DFT results

With HSE06, we obtain for Ca on Ga's site next to P on N's site in wurtzite GaN [P63mc] (charge 0, spin 1/2, about C3v symmetry, nucleus: Ga with 3 N at 1.91 to 1.95 Å and 1 P at 2.23 Å, 2.23 Å from the atom with the most spin, mean of 3 alike) a ⁶⁹Ga quadrupole coupling constant of 18.5 MHz, an electric field gradient asymmetry parameter of 0.64, a spin density integrated over the atom's Voronoi cell of 0.004 electrons, a s-projected spin magnetization within the atom's PAW sphere of -0.003 electrons, a p-projected spin magnetization within the atom's PAW sphere of -0.004 electrons and an atomic d spin population ρd (PAW sphere) of 0.006 electrons.
With HSE06, we obtain for Tc on Ga's site in β-Ga2O3 [C2/m] (charge +2, spin 1, on the Ga site with 6 O at a mean 2.00 Å, about C1 symmetry, nucleus: Ga with 6 O at 1.91 to 2.16 Å, 3.13 Å from the atom with the most spin) a ⁶⁹Ga quadrupole coupling constant of 20.9 MHz, an electric field gradient asymmetry parameter of 0.54, a spin density integrated over the atom's Voronoi cell of 0.010 electrons, a s-projected spin magnetization within the atom's PAW sphere of 0.005 electrons, a p-projected spin magnetization within the atom's PAW sphere of 0.005 electrons and an atomic d spin population ρd (PAW sphere) of 0.002 electrons.